Computed values

Crystal	Symmetry	Case	Method	Remark	Result
CaPdRhGe2	I-4m2	neutral missing palladium atom, 25-atom cell, from the pure elements	DFT-r2SCAN	-	formation energy 1.20 eV
dititanium carbide	P-3m1	neutral interstitial titanium, 27-atom cell	DFT-PBEsol	-	density of states within about 0.4 eV of the Fermi energy 0.886 states/eV per atom
Zr5S8	R-3m	neutral missing sulfur atom (4-fold site), 26-atom cell, Zr-rich	PET-OMat-S (machine-learned potential)	-	formation energy 0.96 eV
InCr4CoSe8	I-4m2	substitutional bromine impurity at the selenium site (next to 3 Cr and 1 In), 1 in 16	SevenNet-l3i5 (machine-learned potential)	-	ΔE_sub 0.22 eV
MgWRh2	P4/mmm	-	r2SCAN+SOC	-	density of states within about 0.2 eV of the Fermi energy 0.567 states/eV per atom; average v_F 5.764 10⁵ m/s
In4NP3(11-20) surface	P3m1	6.0 Å film	PBEsol+D3	doubtful: it includes the strain energy of another functional's geometry	surface energy per unit area 0.79 J m⁻²
Au2Ag6Sb(010) surface	Immm	17.4 Å film	HISS	doubtful: it includes the strain energy of another functional's geometry	surface energy per unit area 0.87 J m⁻²
CuSiAsS	R3m	-	DFT-PBEsol	-	frequency of the lowest Γ-point optical mode (negative values denote imaginary frequencies) 70.68 cm⁻¹
GaAl3AsSb3	Amm2	neutral interstitial hydrogen atom, 32-atom cell	DFT-r2SCAN	-	largest atomic shift in the host crystal 0.487 Å
Mg2Ir3Zn3	Amm2	(010) surface, 5.9 Å film	DFT-r2SCAN	-	mean distance to the closest neighbouring atom 2.562 Å; vertical distance between the film's topmost and bottommost nuclei 4.230 Å; minimum distance between any two atoms 2.517 Å
Sc2InSe	P63/mmc	-	PET-OMAD-S (machine-learned potential)	without LO-TO splitting	ω_max(Γ) 278 cm⁻¹
iron(III) vanadate	Pnc2	substitutional lead impurity at the iron site, 1 in 4	r2SCAN+rVV10	not the ground state	net spin magnetisation per cell 14.01 Bohr magnetons; maximum site-projected spin moment 3.984 Bohr magnetons
CoNi4Al5	C2/m	(110) surface, 7.6 Å film	SCAN+rVV10	-	density of states within about 0.2 eV of the Fermi energy 0.470 states/eV per atom
LaAg2Al2	P4/nmm	neutral Ag vacancy (5-fold site), 40-atom cell	DFT (LDA)	-	density of states within about 0.4 eV of the Fermi energy 0.618 states/eV per atom
V5S4	I4/m	substitutional palladium impurity at the vanadium site (7-fold site), 1 in 15	BEEF-vdW	doubtful: it includes the strain energy of another functional's geometry	ΔE_sub 1.62 eV
Mo4SSe5Te2	P3m1	neutral missing molybdenum atom (site 4 of 4), 36-atom cell	HSEsol	-	calculated highest occupied to lowest unoccupied eigenvalue gap 0.000 eV
K3Cd3OCl8	P1	close pair	TASK	-	net spin magnetisation per cell 2 Bohr magnetons; maximum site-projected spin moment 0.851 Bohr magnetons
BaPdSi3(100) surface	I4mm	4.4 Å film	DFT-PBEsol	-	surface energy per unit area 0.94 J m⁻²
Hg6ZnCdTe8	P1	-	BEEF-vdW	-	volume per atom 37.1 Å³/atom
Ta2WGe3Si3(001) surface	C2	19.8 Å film	r2SCAN+D3(BJ)	-	density of states within about 0.2 eV of the Fermi energy 0.441 states/eV per atom
AuAg6Zn2	-	(110)-oriented film, about 11 Å thick (on the ordered crystal's own axes), with Pd for the outermost Ag	DFT-PBEsol	-	density of states within about 0.2 eV of the Fermi energy 0.288 states/eV per atom
Ba4SrAu2O8	I4/mmm	neutral interstitial barium, 30-atom cell	r2SCAN+D4	-	net spin magnetisation per cell 1.951 Bohr magnetons; maximum site-projected spin moment 0.436 Bohr magnetons
CrAl3	I4/mmm	substitutional tungsten impurity at the chromium site, 1 in 8	vdW-DF	doubtful: it includes the strain energy of another functional's geometry	ΔE_sub 0.20 eV
FePt5Zn4(101) surface	P4/mmm	11.1 Å film	DFT-PBEsol	-	calculated VBM–CBM gap 0.00 eV
Ga4Al3N5P2	Cm	substitutional mercury impurity at the gallium site (site 3 of 4), 1 in 8	PET-OMat-S (machine-learned potential)	-	ΔE_sub 3.29 eV
La2Cu4AlSn3	P-4m2	neutral Cu vacancy (site 2 of 3), 30-atom cell, from the pure elements	r2SCAN+SOC	-	formation energy 0.69 eV
Sn2Ge2Se3Te	Pm	substitutional antimony impurity at the tellurium site (3-fold site), 1 in 4	r2SCAN+rVV10	-	ΔE_sub 1.09 eV
SnSi2Ge3	Pmm2	neutral Ge vacancy (site 6 of 6), 24-atom cell, from the pure elements	DFT-PBEsol	-	formation energy 2.27 eV
Cs2HgSnTe4(100) surface	I-42m	13.5 Å film	DFT-r2SCAN	-	surface energy per unit area 0.18 J m⁻²
Nb5Mo4	P-3m1	-	BEEF-vdW	doubtful: it includes the strain energy of another functional's geometry	heat of formation -0.12 eV atom⁻¹
Cs2NaVI6	P-3m1	neutral interstitial cesium, 30-atom cell	DFT-r2SCAN	-	largest atomic shift in the host crystal 0.832 Å
eta-Ti3N2(11-20) surface	-	7.5 Å film	DFT (LDA)	doubtful: it includes the strain energy of another functional's geometry	surface energy per unit area 3.05 J m⁻²